formula; system; method; remark; chemical shift of the chlorine 2p3/2 binding energy relative to chlorine bonded to hydrogen in HCl vapour, corrected by adding the work function of the adsorbate-free surface [eV]; Cl 2p3/2 binding-energy shift excluding final-state relaxation, relative to Cl bound to H in gaseous HCl and aligned to the vacuum level by adding the adsorbate-free work function [eV]; screening term in ΔE_B(Cl 2p3/2) relative to H-bound Cl in HCl(g), with the adsorbate-free work function φ added to the Fermi-referenced E_B [eV]
TiN(111), with a full layer of O in the places of the next N, and H on one O in three; "Cl atom (bonded to Mo, and to Ti of the surface; accepting an H bond from O; one of 2 alike) of intact adsorbed MoCl5, coverage 1.08 per nm²"; r2SCAN ΔSCF on r2SCAN+rVV10 geometries; "not checked against measurements; an idealized termination; may be in another magnetic state; a bond of the surface opens"; -5.95; -1.84; -4.11